harmonic transition-state theory on r2SCAN+rVV10//rev-vdW-DF2 gives decomposition of surface-bound Ru(CH3NC(CH3)NCH2) to adsorbed Ru and adsorbed CH3NC(CH3)NCH2 on ruthenium (10-15) (remark: the same calculation in rev-vdW-DF2 missed its lab check on barriers; the barrier may be too low, as DFT didn't follow the whole path) a log10 of the forward rate constant in s⁻¹ (200 °C) of 6.0, a log10 of the forward rate constant in s⁻¹ (300 °C) of 7.1, a log10 of the forward rate constant in s⁻¹ (400 °C) of 7.9 and a log10 of the backward rate constant in s⁻¹ (300 °C, per site at unit coverages) of 6.4. harmonic transition-state theory on RPBE//rev-vdW-DF2 predicts that AlH(CH3)2* → AlH(CH3)* + CH3* on the Al/Sc-terminated Al3Sc(111) surface with 16.4 preadsorbed Al atoms/nm² (surface cell area 1.16 nm²) (remark: the surface itself rearranges; the layer rearranges into a lower form than its reference; an adsorbed state may be short-lived; counts from the reactant's rearranged layer) has a log10 of the forward rate constant in s⁻¹ (200 °C) of 5.7, a log10 of the forward rate constant in s⁻¹ (300 °C) of 6.8 and a log10 of the forward rate constant in s⁻¹ (400 °C) of 7.5. harmonic transition-state theory on r2SCAN+rVV10//rev-vdW-DF2 predicts that the surface step N2H4* + Cl* → NH2NH* + HCl* on the Hf/N-terminated (100) face of HfN (remark: the same calculation in rev-vdW-DF2 missed its lab check on barriers; the program warned about an electronic state; freeing the products takes more than this barrier; probably too high; only an estimate, as no saddle converged; a reactant or product has no intact minimum) has a log10 of the forward rate constant in s⁻¹ (200 °C, per site at unit coverages) of -3.6, a log10 of the forward rate constant in s⁻¹ (300 °C, per site at unit coverages) of -0.4 and a log10 of the forward rate constant in s⁻¹ (400 °C, per site at unit coverages) of 1.9. harmonic transition-state theory on r2SCAN+rVV10//rev-vdW-DF2 predicts that the reaction AlH(CH3)2Cl* → AlH(CH3)2* + Cl* on Al/Ni-terminated NiAl(110) (remark: the same calculation in rev-vdW-DF2 missed its lab check on barriers) has a log10 of the forward rate constant in s⁻¹ (200 °C) of 9.5, a log10 of the forward rate constant in s⁻¹ (300 °C) of 10.0, a log10 of the forward rate constant in s⁻¹ (400 °C) of 10.5 and a log10 of the backward rate constant in s⁻¹ (300 °C, per site at unit coverages) of 3.7. harmonic transition-state theory on optB88-vdW//rev-vdW-DF2 predicts that the reaction Ti(N(CH3)2)2(Cp)* → Ti(N(CH3)2)2* + (Cp)* on N/Ti-terminated TiN(100) (remark: the same calculation in rev-vdW-DF2 missed its lab check on barriers; DFT didn't follow the whole path) has a log10 of the forward rate constant in s⁻¹ (200 °C) of 3.3, a log10 of the forward rate constant in s⁻¹ (300 °C) of 5.2, a log10 of the forward rate constant in s⁻¹ (400 °C) of 6.6 and a log10 of the backward rate constant in s⁻¹ (300 °C, per site at unit coverages) of 9.7. harmonic transition-state theory on RPBE//rev-vdW-DF2 gives the reaction SiCH2CHCH2* → CH2CHCH2* + Si* on Si-terminated MnP-type RhSi(011) (axes b < a < c) (remark: no saddle was found on the path) a log10 of the forward rate constant in s⁻¹ (200 °C) of 10.8, a log10 of the forward rate constant in s⁻¹ (300 °C) of 11.4, a log10 of the forward rate constant in s⁻¹ (400 °C) of 11.8 and a log10 of the backward rate constant in s⁻¹ (300 °C, per site at unit coverages) of 11.6. harmonic transition-state theory on r2SCAN+rVV10//rev-vdW-DF2 gives CH3NH* → CH3* + NH* on Al-terminated Al3Ta(110) (remark: the same calculation in rev-vdW-DF2 missed its lab check on barriers; the program warned about an electronic state) a log10 of the forward rate constant in s⁻¹ (200 °C) of -6.3, a log10 of the forward rate constant in s⁻¹ (300 °C) of -2.7, a log10 of the forward rate constant in s⁻¹ (400 °C) of -0.1 and a log10 of the backward rate constant in s⁻¹ (300 °C, per site at unit coverages) of -6.9. harmonic transition-state theory on r2SCAN+rVV10//rev-vdW-DF2 gives the reaction SiSiSi* → Si2* + Si* on Mo(110) (remark: the same calculation in rev-vdW-DF2 missed its lab check on barriers; no saddle, as the path falls straight to the products) a log10 of the forward rate constant in s⁻¹ (200 °C) of 6.0, a log10 of the forward rate constant in s⁻¹ (300 °C) of 7.1, a log10 of the forward rate constant in s⁻¹ (400 °C) of 7.9 and a log10 of the backward rate constant in s⁻¹ (300 °C, per site at unit coverages) of 5.5. harmonic transition-state theory on RPBE//rev-vdW-DF2 predicts that cleavage of chlorine from surface-bound SiCl3OH, with SiCl2OH and Cl both staying adsorbed, on tetragonal WSi2(112) terminated by silicon (remark: the reactant is unbound in this method, so this means little) has a log10 of the forward rate constant in s⁻¹ (200 °C) of 3.6, a log10 of the forward rate constant in s⁻¹ (300 °C) of 5.1 and a log10 of the forward rate constant in s⁻¹ (400 °C) of 6.1. harmonic transition-state theory on r2SCAN+rVV10//rev-vdW-DF2 gives the reaction Ir(Me-amd)(CO)2* → Ir(Me-amd)(CO)* + CO* on Ir(111) (Me-amd: N,N'-dimethylacetamidinate) (remark: the same calculation in rev-vdW-DF2 missed its lab check on barriers) a log10 of the forward rate constant in s⁻¹ (200 °C) of 10.0, a log10 of the forward rate constant in s⁻¹ (300 °C) of 9.9, a log10 of the forward rate constant in s⁻¹ (400 °C) of 9.8, a log10 of the backward rate constant in s⁻¹ (300 °C, per site at unit coverages) of 7.5 and a log10 of the reaction probability per collision from the gas (300 °C) of 0.0. harmonic transition-state theory on r2SCAN+rVV10//rev-vdW-DF2 predicts that C2H5(ads) → CH3CH(ads) + H(ads) on RhAl(110) with mixed Al/Rh termination (remark: the same calculation in rev-vdW-DF2 missed its lab check on barriers) has a log10 of the forward rate constant in s⁻¹ (200 °C) of 8.4, a log10 of the forward rate constant in s⁻¹ (300 °C) of 9.1, a log10 of the forward rate constant in s⁻¹ (400 °C) of 9.6 and a log10 of the backward rate constant in s⁻¹ (300 °C, per site at unit coverages) of 8.7. harmonic transition-state theory on r2SCAN+rVV10//rev-vdW-DF2 predicts that dissociation of H from adsorbed SiH2OC(CF3)(CHC(CF3)(O)), leaving SiHOC(CF3)(CHC(CF3)(O))* with H* also adsorbed, at Cu(111) (remark: the same calculation in rev-vdW-DF2 missed its lab check on barriers) has a log10 of the forward rate constant in s⁻¹ (200 °C) of 11.7, a log10 of the forward rate constant in s⁻¹ (300 °C) of 11.8, a log10 of the forward rate constant in s⁻¹ (400 °C) of 11.9 and a log10 of the backward rate constant in s⁻¹ (300 °C, per site at unit coverages) of 10.5. harmonic transition-state theory on rev-vdW-DF2 gives the reaction Mo(NH3)Br4* → Mo(HBr)(NH2)Br3* on Mo/N-terminated β-Mo2N(001) (remark: this method missed its lab check on barriers) a log10 of the forward rate constant in s⁻¹ (200 °C) of -1.3, a log10 of the forward rate constant in s⁻¹ (300 °C) of 1.0, a log10 of the forward rate constant in s⁻¹ (400 °C) of 2.7 and a log10 of the backward rate constant in s⁻¹ (300 °C) of 10.5. harmonic transition-state theory on rev-vdW-DF2 predicts that the reaction Ru(Me-amd)2* → Ru(CH3NC(CH3)NCH2)(Me-amd)* + H* on Al-terminated RuAl(100) (Me-amd: N,N'-dimethylacetamidinate) (remark: this method missed its lab check on barriers; the barrier may be too low, as DFT didn't follow the whole path) has a log10 of the forward rate constant in s⁻¹ (200 °C) of -2.0, a log10 of the forward rate constant in s⁻¹ (300 °C) of 0.5, a log10 of the forward rate constant in s⁻¹ (400 °C) of 2.2 and a log10 of the backward rate constant in s⁻¹ (300 °C, per site at unit coverages) of -1.4. harmonic transition-state theory on optB88-vdW//rev-vdW-DF2 gives CH3CH* → CH3C* + H* on the Al-terminated Al3Ti(110) surface (remark: the same calculation in rev-vdW-DF2 missed its lab check on barriers) a log10 of the forward rate constant in s⁻¹ (200 °C) of 8.8, a log10 of the forward rate constant in s⁻¹ (300 °C) of 9.5, a log10 of the forward rate constant in s⁻¹ (400 °C) of 10.1 and a log10 of the backward rate constant in s⁻¹ (300 °C, per site at unit coverages) of 10.3. harmonic transition-state theory on r2SCAN+rVV10//rev-vdW-DF2 gives the reaction Ti(N(CH3)2)* + H* → Ti* + HN(CH3)2* on Si-terminated C54-TiSi2(111) (remark: the same calculation in rev-vdW-DF2 missed its lab check on barriers; only an estimate, as no saddle converged) a log10 of the forward rate constant in s⁻¹ (200 °C, per site at unit coverages) of -1.4, a log10 of the forward rate constant in s⁻¹ (300 °C, per site at unit coverages) of 1.1, a log10 of the forward rate constant in s⁻¹ (400 °C, per site at unit coverages) of 2.9 and a log10 of the backward rate constant in s⁻¹ (300 °C, per site at unit coverages) of 8.7.